Simulation summary

When a vacancy of Cu in theta-CuAl2 (I4/mcm) is calculated with RPBE (remark: not checked against measurements), the lowest principal elastic dipole moment (positive sign: defect expands the lattice) is -4.1 eV, the median of the three elastic dipole tensor eigenvalues (positive when the crystal tends to expand) is -3.6 eV and the maximum eigenvalue of the elastic dipole tensor P$_{ij}$ (positive = expansive) is -3.6 eV.
When IrSi (Pnma) is calculated with PBEsol on rescaled r²SCAN geometries, the bulk DOS at the Fermi level is 0.352 states/(eV atom).
When the gas-phase dissociative ionization e⁻ + GeMe2F → GeMeF + CH3⁺ + 2 e⁻ is calculated with ωB97M-V//ωB97X-D3(BJ) (remark: not checked against measurements), the reaction threshold energy from thermochemistry at 0 K is 11.32 eV.
When GaN, layered hexagonal, buckling suppressed by constraint, Sc dopant on 16.7% of cation sites (clamped to the wurtzite phase's (0001) plane at -2% biaxial strain, one quasi-random Ga40Sc8N48 cell) is calculated with HSE06 on r²SCAN+rVV10 geometries (remark: this method missed its lab check), the calculated electronic band gap (counting any defect levels) is 3.45 eV.
When the reaction N-H* + HfCpCl3 → N-Hf(C5H5)Cl2* + HCl (HfCpCl3 = trichloro(cyclopentadienyl)hafnium) at a full inhibitor layer of acetic acid (bound by AcOH + NH2* → C2H3O2* + NH3; 4.3 per nm²) on amorphous Si$_3$N$_4$ with 4.3 NH$_2$ and 4.3 NH per 100 Å² of surface (1.16 nm² cell) is calculated with r²SCAN+rVV10 (remark: one patch of a glass that a learned potential made; the slab has a lower form), the QTAIM charge of the reacting N atom at the transition state is -2.12 e, the QTAIM charge of the reacting H atom at the transition state is 0.37 e, the QTAIM charge of the reacting Hf atom at the transition state is 2.45 e and the QTAIM charge of the reacting Cl atom at the transition state is -0.48 e.
When the electron-induced dipolar dissociation of gaseous ZrF$_2$Cl$_2$ into F⁻ and ZrFCl$_2$⁺ is calculated with B2GP-PLYP-D3(BJ)//ωB97X-D3(BJ) (remark: not checked against measurements), the reaction threshold energy from thermochemistry at 0 K is 11.10 eV.
We ran transition-state theory on optB88-vdW//r²SCAN+rVV10 on the reaction RuCp2 → C10H9Ru* + H* (by C-H scission; RuCp2 = bis(cyclopentadienyl)ruthenium) at a full inhibitor layer of bis(dimethylamino)dimethylsilane (bound by SiMe2(NMe2)2 → SiC6H17N2* + ½ H2; 1.9 per nm²) on clean Ru(0001) surface (1.57 nm² cell, gas at 10 Pa) (remark: not checked against measurements; an unconfirmed saddle; the inhibitors move aside, over an unknown barrier; with estimated vibrations) and found that its activation energy of the reaction from the adsorbed state, from the local Arrhenius slope at 250 °C is 1.38 eV, its log10 of the rate constant from the adsorbed state in s⁻¹ at 250 °C is -1.2, its log k$_b$ (base 10, backward reaction, s⁻¹) at 250 °C is 7.7 and its log10 of the reactive sticking coefficient at 250 °C is -10.1.
When the dissociation AlH(Me-amd)* → AlH* + Me-amd* on the Al/Ir-terminated IrAl(110) surface (Me-amd: N,N'-dimethylacetamidinate) is calculated with rev-vdW-DF2 (remark: this method missed its lab check; a bond is so stretched that an adsorbate may be little more than its pieces), the barrier height from the adsorbed reactant to the transition state is 1.19 eV.
When Ga-doped tetragonal (P42/nmc) Hf$_{0.5}$Zr$_{0.5}$O$_2$ with Ga on 6.25% of cation sites and compensating vacancies on 1.56% of O sites (clamped to the polar phase's (001) plane at -3% biaxial strain, in its own lowest orientation, one quasi-random Hf15Zr15Ga2O63 cell) is calculated with DFT-r2SCAN (remark: the same calculation in r2SCAN+rVV10 missed its lab check; the tetragonal cell has distorted in this method), the film energy relative to the polar orthorhombic phase (Pca2_1) film is -18.4 meV per formula unit.
When a single Al impurity atom in glassy SiOₓ with x = 1.5 (charge +2, Fermi level at mid-gap, mean over cells' lowest sites) is calculated with DD-PBE0 on r²SCAN geometries (remark: not checked against measurements; the glass is a bond-switching model; charge or spin leaves the guest in some cells), the solution energy relative to an isolated Al atom is 0.30 eV.
We ran DFT (LDA) on a parallel-aligned HfS$_2$ homobilayer with AbC/AbC registry (sites lettered from the bottom, anions in capitals) (remark: not checked against measurements) and found that its absolute VBM position (referenced to the vacuum above) is -6.367 eV and its CBM vs. vacuum (top surface) is -5.490 eV.
We ran DFT-PBEsol on Y-doped tetragonal (P42/nmc) Hf$_{0.5}$Zr$_{0.5}$O$_2$ with Y on 12.5% of cation sites and compensating vacancies on 3.12% of O sites (clamped to the polar phase's (001) plane at -2% biaxial strain, in its own lowest orientation, one quasi-random Hf14Zr14Y4O62 cell) (remark: not checked against measurements; the tetragonal cell is distorted, and is tetragonal only on average) and found that its shortest lattice parameter of the pseudocubic cell is 4.971 Å, its intermediate-length cell edge in the pseudocubic setting is 5.141 Å and its longest pseudocubic lattice constant is 5.166 Å.
When an O atom (neighbours Zn at 1.93 Å (which has 5 O), Zn at 1.98 Å (4 O), Zn at 2.01 Å (4 O), In at 2.25 Å (6 O)) in amorphous In-Zn-O with In:Zn = 1:1 (defect-free, quenched sample 3, 1 eV broadening, energy scale calibrated to ZnO's measured peak) is calculated with r²SCAN with a full core hole (remark: such values missed their lab check; a learned potential made the glass), the onset energy of the oxygen K-edge NEXAFS spectrum at the 0.25 Mb level is 531.94 eV, the O K-edge XAS centroid (528–548 eV) is 538.52 eV, the energy of the 1st of 3 peaks in the oxygen K-edge X-ray absorption spectrum is 534.1 eV, the hν at the 2nd of 3 O K-edge absorption maxima is 537.5 eV and the O K-edge absorption peak energy (3rd of 3 peaks) is 547.3 eV.
When oxygen vacancy in TiN(001)/a-Ta$_2$O$_5$/TiN(001) stack with 5.2 extra O atoms per nm² (2.0 Å from the electrode's outer plane at interface 1, at a site bonded to 1 Ta + 1 Ti, 8.6×10¹³ per cm²) is calculated with DFT-r2SCAN (remark: one site in one model), the number of electrons the electrode gains from the defect, from Bader analysis is 0.78 and the smallest titanium–tantalum distance spanning the vacancy is 4.42 Å.
We ran r²SCAN+rVV10 on the etch step *Ga + *OH + HBr(g) → *Ga-Br + H2O(g) (HBr turning OH into H2O) on GaN(10$\bar{1}$0) surface with one OH on every surface Ga atom and one H on every surface N atom (0.99 nm² cell) (remark: not checked against measurements; a higher saddle may lie on the way; the saddle covers only a later part of the step) and found that its forward barrier from the starting geometry of the path is 0.33 eV, its E(TS) − E(separated reactants) is -0.78 eV and its effective barrier (largest energy rise from an earlier to a later state along the pathway, including desorption) is 0.74 eV.
We ran rev-vdW-DF2 with HSE06 band edges on interstitial C in tetragonal PbTiO3 (P4mm) (with the pure elements as reservoirs) (remark: a lower state may be missing; not checked against measurements) and found that its energy of defect formation with the Fermi level at the gap centre is 2.97 eV and its favored charge state for the Fermi level at the gap center is 4 e.